## clean Si(111)-2×2 with adatoms, band of the Si-Si stretch of SiH3 bonded to Si (mixed with the motion of the slab's own bonds; 2 modes per cell) at the reacting site after the step Si2H6(g) → SiH3* + SiH3* (at an adatom and the nearest rest atom (bare Si and bare Si)), 1.5 nm² cell
rev-vdW-DF2 results
remark: the product may have lower forms
mean length of the stretching bonds: 2.357 Å

## α-cristobalite SiO$_2$(101) surface with 4.9 single silanol groups per nm², band of the Zr-O stretch of O bonded to Hf and Zr (mixed with the skeletal bend at Hf bonded to five O; skeletal bend at Zr bonded to three Cl and two O; one mode per cell) at the reacting site after the step Hf-O-H* + ZrCl4 → Hf-O-ZrCl3* + HCl (earlier: HfCl4 binds at O-H and loses Cl as HCl, then H2O replaces the grafted group's Cl with OH, releasing HCl (three times)), 1.6 nm² cell
r2SCAN+rVV10 results
remark: the product may have lower forms
mean length of the stretching bonds: 1.948 Å
Cartesian force constant between the bond's two atoms (along the bond): 16.5 eV/Å²